Simulation summary

Task: estimate the r2SCAN result for the (0 1 1) Ti₃Mn₂RuSi₃ surface (Amm2) (Ti termination above Si and Ru).
Answer: work function 4.26 eV